DFT results

rhombohedral Na₃BS₃ (No. 155) by GGA-PBE -> net magnetic moment 0.00 μB per atom
hexagonal MoFe₄O₈ (No. 186) by r2SCAN+U -> theoretical least direct gap 1.02 eV
tetragonal CoNa₃O₄ (No. 121) by GGA-PBE -> volume 15.1 Å³ per atom
Ca2MnWO6 (P21/c) by r²SCAN -> density 5.77 g/cm³, energy above competing phases -14 meV/atom, cohesive energy 6.03 eV/atom
Cs2AlF5 (P4/mmm) by GGA-PBEsol -> theoretical band gap 6.03 eV
tetragonal HgCs₂O₂ (No. 139) by r2SCAN+rVV10 -> theoretical least direct gap 2.60 eV
AlB2-type TiB₂ (No. 191) by r2SCAN+rVV10 -> density 4.54 g/cm³, cohesive energy 6.97 eV/atom, states at Fermi level 0.123 per eV per atom [measured: density 4.53 g/cm³ (AlB2 type (C32), X-ray density), cohesive energy 1860 kJ/mol]
trigonal Cs₂PoF₆ (No. 159) by HSE -> theoretical least direct gap 6.14 eV, density 4.75 g/cm³, energy above competing phases -11 meV/atom